Calculated properties

TiNi₃Al₂ in P3̄m1; r2SCAN meta-GGA; unscreened Drude ħω_p 3.36 eV; minimum principal-axis bare plasma energy ħω_p,min 3.29 eV; lowest plasmon energy 16.80 eV; fraction of incident sunlight absorbed by an opaque specimen 46 %; T_lum (film thickness 10 nm) 27 %; hyperbolic window width 0.00 eV
Sc₅MgGa₄ in P4/mmm; r2SCAN meta-GGA; CIELAB lightness L* 81; CIE 1976 a* coordinate -1; b* value 2; C*ab 2
Mg4IrCu2 in R-3m; r2SCAN meta-GGA; 5d orbital population per Ir atom (occupied states) 8.7; band center ε_5d − EF of occupied Ir states -2.26 eV; 3d orbital population per Cu atom (occupied states) 9.9; band center ε_3d − EF of occupied Cu states -3.06 eV
Ca₂FeRhO₆ in P1̄; r2SCAN+U; μ0M 0.21 T; spin polarisation P(EF) -100 %
La₂Pt₅Ge in Cm; r2SCAN meta-GGA; imaginary part of the interband dielectric function at 0.5 eV 61; imaginary part of the interband dielectric function at 0.75 eV 48; imaginary part of the interband dielectric function at 1 eV 27; imaginary part of the interband dielectric function at 1.25 eV 25; imaginary part of the interband dielectric function at 1.5 eV 23; imaginary part of the interband dielectric function at 2 eV 18
YBiO₂Se in P2₁/m; r2SCAN meta-GGA; electron effective mass at 9° from [101̄] 0.48 m_e; me* along b 0.54 m_e; electron effective mass at 19° from [101] 1.3 m_e
K2AgBi in Cmcm; r2SCAN+rVV10; electron band mass 0.24 m_e
Mg₂Rh₅B₃ in P4/mbm; r2SCAN meta-GGA; mean imaginary part of the interband dielectric function from 800 to 2500 nm 29
SrBi₆O₄(PO₄)₄ in P1̄; r2SCAN meta-GGA; stiffness coefficient c44 51.4 GPa; stiffness coefficient c55 41.7 GPa; stiffness coefficient c66 30.3 GPa; stiffness coefficient c14 -1.0 GPa; stiffness coefficient c15 -22.7 GPa; stiffness coefficient c16 -5.6 GPa
YbFe₄Sb₁₂ skutterudite; r2SCAN meta-GGA; closest Fe–Sb contact distance 2.56 Å; closest Yb–Sb contact distance 3.41 Å
In₂Sn₂Bi in P3̄m1; r2SCAN+rVV10; D(EF) with spin-orbit interaction 0.52 per eV per atom
C₅H₆NO₇V₃ in P2₁; r2SCAN+rVV10; K/μ 2.18; longitudinal speed of sound 4.14 km s⁻¹; transverse acoustic velocity 2.21 km s⁻¹; vm 2.47 km s⁻¹; Debye temperature 330 K; κL,min 0.96 W/mK